{"formula": "ordered In0.75Ga0.25Se", "sg": "Cm, no. 8", "xc": "r2SCAN+D3(BJ)", "a-axis lattice constant [Å]": 7.925, "b lattice parameter [Å]": 33.48, "c [Å]": 3.952}
{"formula": "TlCdInBr6 (11-20)", "sg": "P312, no. 149", "case": "14.0 Å thick film", "xc": "r2SCAN", "theoretical smallest valence-to-conduction band gap at the same k-point [eV]": 3.177}
{"formula": "Gd2CuO4 (100)", "sg": "I4/mmm, no. 139", "case": "3.9 Å thick film", "xc": "HSE06", "largest atomic spin magnetic moment [μB]": 6.800}
{"formula": "Co3PdNi6 (010)", "sg": "P21/m, no. 11", "case": "5.2 Å thick film", "xc": "PBEsol", "magnetic moment [μ_B/atom]": 1.0}
{"formula": "ordered BaAgCuSe0.5S1.5", "sg": "Cm, no. 8", "xc": "r2SCAN", "average volume per atom [Å^3/atom]": 23}
{"formula": "Y2Co2Zn", "sg": "P4/mbm, no. 127", "case": "neutral Y on the Zn site (Y_Zn), 30-atom simulation cell", "xc": "vdW-DF-C09", "DOS within ~0.4 eV of E_F [states/eV per atom]": 0.924}
{"formula": "BaPbMgF6", "sg": "Cmcm", "xc": "TPSSh", "theoretical VBM–CBM gap [eV]": 6.1}
{"formula": "Pb3SSeTe", "sg": "C2/m, no. 12", "xc": "PBEsol", "Voigt–Reuss–Hill shear modulus [GPa]": 28.81, "E_VRH [GPa]": 72.72, "Voigt-Reuss-Hill Poisson ratio ν_VRH": 0.262, "aggregate compressional wave velocity V_P [km/s]": 3.300, "speed of sound (shear waves, polycrystal) [km/s]": 1.874}
{"formula": "YGa2Sb", "sg": "P4/mmm, no. 123", "case": "neutral Y vacancy (V_Y), 32-atom simulation cell, with respect to the elemental phases", "xc": "HSE06", "remark": "doubtful: it includes the strain energy of another functional's geometry", "E_f [eV]": 2.7}
{"formula": "ilmenite-type ZnGeO3", "sg": "R-3", "xc": "rMS-RPBEl", "E_f [eV/atom]": -1.4}
{"formula": "TiNb2Mo (110)", "sg": "F-43m, no. 216", "case": "9.1 Å thick film", "xc": "r2SCAN+rVV10", "WF [eV]": 4.6}
{"formula": "W3Ir2Ni", "sg": "Amm2, no. 38", "xc": "r2SCAN", "average volume per atom [Å^3/atom]": 14}
{"formula": "Al4N3P", "sg": "P3m1", "xc": "PET-MAD-S 1.6 (machine-learned potential)", "average volume per atom [Å^3/atom]": 12}
{"formula": "BaCo2F6", "sg": "P-31m", "xc": "PBEsol", "remark": "doubtful", "theoretical largest eigenvalue gap in the neighborhood of the Fermi level [eV]": 1.095}
{"formula": "GeS", "case": "Al substitutional on Ge (Al_Ge) in a sheet, 1 in every 16 substituted", "xc": "PBEsol", "remark": "doubtful", "E_vac − E_CBM [eV]": 4.2}
{"formula": "Sc2Ni6Si (001)", "sg": "C2/m, no. 12", "case": "10.7 Å thick film", "xc": "r2SCAN", "DOS within ~0.2 eV of E_F [states/eV per atom]": 0.570}
{"formula": "SbSeCl", "sg": "R-3m, no. 166", "case": "freestanding sheet, thickness of 5 layers", "xc": "PBEsol+D3(BJ)", "remark": "doubtful", "E_vac − E_CBM [eV]": 5.5}
{"formula": "PdNiSn2 (10-10)", "sg": "P-3m1, no. 164", "case": "6.9 Å thick film", "xc": "PBEsol", "remark": "doubtful", "DOS within ~0.2 eV of E_F [states/eV per atom]": 0.533}
{"formula": "HfZr2TiO8", "sg": "C2/m", "case": "neutral Hf-on-Zr antisite, 36-atom cell, from the pure elements", "xc": "PBEsol", "remark": "doubtful: two programs disagree under PBEsol", "E_f [eV]": -0.2}
{"formula": "Y2Zn2Al", "case": "film, in (100) orientation,, around 10 Å in thickness, indices relative to the ordered structure's axes, outermost Y exchanged for Gd", "xc": "PBEsol", "magnetic moment [μ_B/atom]": 1.0}
{"formula": "Hf4CN3 (10-10)", "sg": "P-3m1, no. 164", "case": "8.2 Å thick film", "xc": "HSE06", "WF [eV]": 3.5}
{"formula": "TaNbSbO7F", "sg": "Amm2, no. 38", "xc": "SCAN+rVV10", "average volume per atom [Å^3/atom]": 12}
{"formula": "RuRhAlSi", "sg": "F-43m, no. 216", "case": "neutral Al on the Si site (Al_Si), 32-atom simulation cell", "xc": "vdW-DF-cx", "DOS within ~0.4 eV of E_F [states/eV per atom]": 0.279}
{"formula": "SrLa2Rh9", "sg": "R-3m", "xc": "PBEsol", "DOS within ~0.4 eV of E_F [states/eV per atom]": 1.047}